Calculated properties

an O vacancy near the interface of amorphous ZrO2 on amorphous Al2O3 (2.0 Å into the amorphous Al2O3 from interface 2, at a site bonded to 3 Al + 1 Zr) was studied in HSE06 (remark: one site in one model; a metastable level; includes a wider rearrangement of the stack; not converged with the cell's size; this method missed its lab check; includes rebonding), where its ε_vert(0→+1) − E_VBM(a-ZrO2) equals 1.36 eV, its structural relaxation energy after vertical charging, q = 0 to q = +1 equals 2.03 eV and its mass-weighted displacement ΔQ between charge states +1 and 0 equals 16.4 amu^½ Å.